DFT results

RbKNb2Te4 [P-3m1] by r2SCAN+rVV10 => crystal density 5.98 g/cc, energy above the lowest-energy combination of other phases 51 meV/atom, cohesive energy E_c 3.95 eV per atom
Co5Na2O10 [#2] by r2SCAN+U+rVV10 => crystal density 4.48 g/cc, energy above the lowest-energy combination of other phases 28 meV/atom
ThMg7B16 [P6/mmm] by DFT-r2SCAN => bulk modulus B_0 152 GPa
IrBi2 [Pa-3], (100) surface by DFT-r2SCAN => electron work function 3.87 eV
BaKO6TaZr [#129] by DFT-r2SCAN => formation energy -3.28 eV per atom
SmPaO4 [I41/amd] by DFT-HSE06 (remark: 4f levels left out) => calculated energy band gap 4.43 eV
Co5Ni4 [I4/mmm], neutral Ni vacancy by DFT-r2SCAN => change in total cell magnetization due to one vacancy -0.31 μB
Te24O49 [P1] by DFT-HSE06 => calculated band gap with SOC 4.04 eV
AlHf3N5 [#162] by DFT-r2SCAN => crystal density 7.39 g/cc, energy above the lowest-energy combination of other phases 371 meV/atom, cohesive energy E_c 6.63 eV per atom
ZnBeO2 [I-42d] by a fit to the RPA's screening (on r2SCAN's bands) => range-separation parameter μ 1.49 Å⁻¹
AuPt2Se6 [#12], neutral Se vacancy defect by r2SCAN+rVV10 => change in total cell magnetization due to one vacancy 0.00 μB
AsBiO3 [#14] by r2SCAN+D4 => magnetic moment per atom 0.00 Bohr magnetons per atom
NaAs [P21/c] by the study of doping limits (r2SCAN+rVV10, against HSE06's band edges) => p-type Fermi level limit above E_v -0.55 eV, n-type doping limit below the conduction band minimum -0.23 eV
Ag2Cl8MgSn2 [#2] by r2SCAN+rVV10 => formation energy -1.25 eV per atom
CsHf2N3 [I4/mmm] by DFT-r2SCAN => crystal density 9.16 g/cc, energy above the lowest-energy combination of other phases 42 meV/atom, cohesive energy E_c 6.06 eV per atom
CuAlS2 [P3m1], (11-20) surface by r2SCAN+rVV10 => specific surface energy 0.59 J m-2